Simulation summary

We ran r2SCAN on hexagonal Mg2WMoN4 (space group P-6m2) and found that its CBM effective mass is 0.64 m0.
When aragonite calcium carbonate is calculated with r2SCAN, the CBM effective mass is 1.10 m0.
We ran r2SCAN on monoclinic SrSn(PO4)2 (space group C2/m) and found that its CBM effective mass is 0.67 m0.
When rhombohedral Cs2MgMnBr6 (space group R-3m) is calculated with r²SCAN+U+rVV10, the CBM effective mass is 0.53 m0.
We ran r²SCAN+U on monoclinic Li3V(HPO4)(PO4)(OH) (space group C2/m) and found that its CBM effective mass is 44.00 m0.
We ran r2SCAN on RbZnBP2O8 (space group P-1) and found that its CBM effective mass is 0.57 m0.
When triclinic FeTiF6 (space group P-1) is calculated with r²SCAN+U, the CBM effective mass is 33.00 m0.
When monoclinic Y2CuPdO6 (space group P2_1/c) is calculated with r2SCAN, the CBM effective mass is 2.60 m0.
We ran r2SCAN on triclinic Mg2(SO3)(SO4) (space group P-1) and found that its CBM effective mass is 1.30 m0.
We ran r2SCAN on Tl2MnScO6 (space group P1) and found that its CBM effective mass is 0.47 m0.
We ran r2SCAN on rhombohedral La3O3Cl (space group R-3) and found that its CBM effective mass is 2.80 m0.
When monoclinic Tl2TbHoS4 (space group P2/m) is calculated with r²SCAN+rVV10, the CBM effective mass is 0.99 m0.
We ran r2SCAN on Zr2ON2 (space group P1) and found that its CBM effective mass is 0.74 m0.
We ran r2SCAN on IrAs3 (space group Im-3) and found that its CBM effective mass is 0.58 m0.
We ran r²SCAN+rVV10 on monoclinic At2Cl (space group C2) and found that its CBM effective mass is 1.00 m0.
When tetragonal TlAcF4 (space group I4_1/amd) is calculated with r2SCAN, the CBM effective mass is 0.76 m0.
We ran r²SCAN+rVV10 on monoclinic Rb2PmSmTe4 (space group P2/m) and found that its CBM effective mass is 0.50 m0.
We ran r²SCAN+rVV10 on monoclinic CuScCl4 (space group C2/c) and found that its CBM effective mass is 2.10 m0.
We ran r2SCAN on monoclinic RbNaScF5 (space group C2/c) and found that its CBM effective mass is 3.50 m0.
We ran r2SCAN on monoclinic NaCrPuO6 (space group P2_1/c) and found that its CBM effective mass is 19.00 m0.
We ran r2SCAN on tetragonal Cu10Co4MnSn5S20 (space group I-4) and found that its CBM effective mass is 1.00 m0.
When hexagonal BaCoSiO4 (barium cobalt orthosilicate) (space group P6_3) is calculated with r²SCAN+U, the CBM effective mass is 0.67 m0.
When orthorhombic RbKMgH4 (space group Cmcm) is calculated with r2SCAN, the CBM effective mass is 0.49 m0.
When triclinic C28H30N4O14S2 (space group P-1) is calculated with r²SCAN+rVV10, the CBM effective mass is 15.00 m0.
When monoclinic C17H21BrO (space group P2_1) is calculated with r²SCAN+rVV10, the CBM effective mass is 3.20 m0.
We ran r2SCAN on rhombohedral KLi6TaO6 (space group R-3m) and found that its CBM effective mass is 4.40 m0.
We ran r²SCAN+U on monoclinic Rb2MnP4O12 (space group P2_1/c) and found that its CBM effective mass is 0.52 m0.
We ran r2SCAN on monoclinic Ba3ScNp2O9 (space group Cm) and found that its CBM effective mass is 17.00 m0.
When TiSnSe3 (space group Pnma) is calculated with r²SCAN+rVV10, the CBM effective mass is 0.97 m0.
We ran r2SCAN on orthorhombic RbNa2AgO2 (space group Pnnm) and found that its CBM effective mass is 0.88 m0.
When monoclinic Mg3(AsO4)2 (magnesium arsenate) (space group P2_1/c) is calculated with r2SCAN, the CBM effective mass is 0.47 m0.
When monoclinic AsOF (space group P2_1) is calculated with r²SCAN+rVV10, the CBM effective mass is 1.40 m0.